Computed values

- S solute at the Σ3 (111)[1-10] STGB in fcc Rh, 0.75 nm² per solute atom: r2SCAN (remark: not checked against measurements; the host has moments that may be an artifact) free-surface segregation energy, ΔE_seg^FS, relative to substitutional solute in bulk Rh, with the solute where cleavage leaves it (negative = segregation favored) -2.20 eV
- Ti at the coincidence interface of Rh(111) with Ti-terminated TiN(111), one solute atom per 1.00 nm², matched at 16:13 surface cells, rotated by 13.9°, TiN strained by -0.4% and -0.4%: r2SCAN (remark: not checked against measurements; an idealized interface, with no sites tried inside the TiN; the conductor would break within itself first) ΔE_seg^s, bulk Rh substitutional site → TiN fracture surface (negative if segregation is favored) 3.15 eV